DFT results

According to r2SCAN, a neutral tantalum vacancy (Vac_Ta) in Al1 Ru1 Ta1 V1 (F-43m) (32-atom simulation cell) has an average outward relaxation of the first-neighbor shell around the defect of -0.121 Å and a maximum atomic displacement in the host lattice of 0.317 Å.

According to HSE06, the Al4 As1 P1 Sb2 (11-20) surface (P3m1) (8.3 Å thin film) has a calculated VBM–CBM gap of 1.83 eV.

According to HSE06, Ga5 Sb3 Se3 (Pmm2) has a ΔEf of -0.42 eV per atom.

According to HSE06, nickel incorporated on the copper sublattice (Ni_Cu) (4-fold site) in Al2 Cu9 Sr3 (C2/m) (sublattice concentration 1/18) has a ΔE_sub of 0.03 eV.

At the PBEsol level, the Ga1 La2 Ni2 (010) surface (C2/c) (5.5 Å thin film) shows an electronic density of states near the Fermi level (within about 0.2 eV) of 0.817 states/eV per atom.

According to rev-vdW-DF2, In3 Se4 (R-3m) has an electronic density of states near the Fermi level (within about 0.4 eV) of 0.182 states/eV per atom.

At the HSE06 level, Ga1 Si3 Sr4 (Pmm2) (remark: doubtful: the average over energy may be far from the value at the Fermi level itself, and can even change the other way) shows an electronic density of states near the Fermi level (within about 0.4 eV) of 0.257 states/eV per atom.

At the LDA level, a neutral Ga-on-Te antisite in ZnInGaSe3Te (P1) (35-atom cell, from the pure elements) (remark: doubtful: it includes the strain energy of another functional's geometry) shows a defect formation enthalpy ΔHf of 2.16 eV.